Computed values

- W2S5O (space group C2/m): r²SCAN (remark: doubtful: the cell and its end members may not have kept one structure) formation energy referenced to the P4/nmm phases of WO3 and WS3 13.70 meV/atom